Calculated properties

| Compound | Symmetry | Case | Functional | Lattice thermal conductivity κL of an individual 100 nm crystallite along the a axis [W m⁻¹ K⁻¹] | Lattice thermal conductivity along the b axis within a single 100 nm grain [W m⁻¹ K⁻¹] | Grain-interior phonon thermal conductivity parallel to c at 100 nm grain size [W m⁻¹ K⁻¹] |
|---|---|---|---|---|---|---|
| LiZnPSe4 | I-4 | at 300 K | r2SCAN+rVV10 | 1.7 | 1.7 | 1.9 |